Simulation summary

crystal & symmetry & case & functional & V/N [A^3/atom] \\
\hline
Tl3Ga3S3Te2Se & P31m & - & r²SCAN+D3(BJ) & 28 \\
Sn$_{5}$SSe$_{3}$Te & #160 & -0.75% uniaxial strain along [0001] & HISS & 28 \\